DFT results

the tetragonal RhCu2 (001) surface (I4/mmm) (10.9 Å thick) was studied in PBE, where its surface energy γ equals 1.53 J/m2.
Within PBE+D4, the cubic Li2AgAl (110) surface (F-43m) (4.4 Å thick) (remark: doubtful: it includes the strain energy of another functional's geometry) is found to have a surface energy γ of 0.99 J/m2.